Simulation summary

- Lu2Si2O7 (space group P21/c), (010) surface, 5.3 Å film: DFT (PBEsol) surface energy 1.2 J/m2
- BaPdInSn2 (space group I4mm, no. 107), (1 0 0)-oriented surface, d_slab = 7.3 Å: r2SCAN+SOC (remark: doubtful) density of states within about 0.2 eV of the Fermi level 0.499 states/eV per atom
- wurtzite gallium arsenide (space group P63mc, no. 186), lithium at the gallium position (Li_{Ga}), 1 of 18 replaced: DFT (PBEsol) (remark: doubtful) substitution energy 1.0 eV
- Rb2YScS4 (space group P-3m1, no. 164), (11-20)-oriented surface, d_slab = 9.8 Å: HISS calculated smallest direct gap 3.406 eV
- BaZn3Ga4 (space group P4/mmm, no. 123): BEEF-vdW (remark: doubtful) density of states within about 0.4 eV of the Fermi level 0.386 states/eV per atom
- Ti3W3Al2 (space group R32, no. 155): EAM (force field) (remark: without LO-TO splitting) highest zone-center phonon frequency 361 cm-1
- Y2Zn5Si (space group P21/m), neutral O interstitial, 32-atom cell: HSE06 hybrid DFT density of states within about 0.4 eV of the Fermi level 0.275 states/eV per atom
- Nb7Rh6 (space group R-3m, no. 166): HSE06 hybrid DFT calculated band gap 0.0 eV
- Y3Mg2Ga (space group C2/m): r2SCAN meta-GGA elastic Debye temperature 315.6 K
- Ga3AlNP3 (space group P3m1, no. 156), neutral aluminum antisite on the gallium site (Al_{Ga}) (next to 3 N and 1 P), 32-site supercell, all Δμ = 0 relative to the elemental phases: HSE06 hybrid DFT (remark: doubtful: it includes the strain energy of another functional's geometry) formation energy -1.1 eV
- Cd2Hg2SeTe3 (space group Pmm2), Cu substituting for Hg, 1 in 8: HSE06 hybrid DFT calculated widest gap near the Fermi level 0.584 eV, calculated gap between filled and empty levels 0.000 eV
- In4Te2SeS (space group R3m, no. 160), chlorine at the tellurium position (Cl_{Te}) (site 2 of 2), 1 of 8 replaced: r2SCAN+D4 substitution energy 0.0 eV
- LiCu3TiTe4 (space group P-43m), neutral Cu vacancy, 36-atom cell, from the pure elements: DFT (PBEsol) (remark: doubtful) formation energy 0.8 eV
- Fe7InN2 (space group Fm-3m, no. 225), phosphorus at the nitrogen position (P_{N}), 1 of 8 replaced: r2SCAN meta-GGA density of states within about 0.4 eV of the Fermi level 0.690 states/eV per atom, spin polarisation near the Fermi level -60.32 %, net spin moment of the cell 70.93 μB, largest spin moment on one atom 3.198 μB
- Sc3CP (space group Cmcm, no. 63), fluorine at the carbon position (F_{C}), 1 of 6 replaced: PET-MAD-S 1.6 (machine-learned potential) substitution energy -3.6 eV
- Y6Ga2Al (space group P-62m), neutral Y vacancy (12-fold site), 27-atom cell: SOGGA density of states within about 0.4 eV of the Fermi level 1.262 states/eV per atom
- Sc5SbSe4 (space group Immm, no. 71): MACE-MPA-0 (machine-learned potential) formation energy -1.5 eV/atom
- RuCoAl2 (space group Pmm2), neutral Ru vacancy (next to 8 Al), 24-atom cell, from the pure elements: MS-PBEl (remark: doubtful: it includes the strain energy of another functional's geometry) formation energy 1.7 eV
- SnSi2Ge3 (space group P63mc), neutral Si vacancy (site 2 of 2), 36-atom cell: r2SCAN meta-GGA (remark: doubtful) net spin moment of the cell 0.375 μB, largest spin moment on one atom 0.039 μB
- Ni3In (space group Pm-3m, no. 221), aluminum at the indium position (Al_{In}), 1 of 8 replaced: DFT (PBEsol) lattice constant a 3.664 Å, mean distance from the doped site to its 12 nearest neighbours 2.524 Å, change in volume per atom -1.518 %
- PbCd2STe2 (space group P3m1), Hg substituting for Cd (next to 4 Te), 1 in 8: PBEsol+D3 (remark: doubtful: it includes the strain energy of another functional's geometry) substitution energy 0.5 eV
- Sc3Ni4Ge2Si2 (space group Immm, no. 71), neutral silicon antisite on the germanium site (Si_{Ge}), 33-site supercell, all Δμ = 0 relative to the elemental phases: DFT-LDA (remark: doubtful: it includes the strain energy of another functional's geometry) formation energy 0.0 eV
- SrCaAuAl (space group Amm2, no. 38), (0 1 0)-oriented surface, d_slab = 4.4 Å: r2SCAN+SOC (remark: doubtful) density of states within about 0.2 eV of the Fermi level 0.646 states/eV per atom
- KCaAs (space group P4/nmm, no. 129): DFT (PBEsol) elastic constant C33 38.92 GPa, elastic constant C44 6.21 GPa, Poisson's ratio (Hill average) 0.299, longitudinal speed of sound in a polycrystal 3.815 km/s, transverse speed of sound in a polycrystal 2.043 km/s, elastic Debye temperature 212.9 K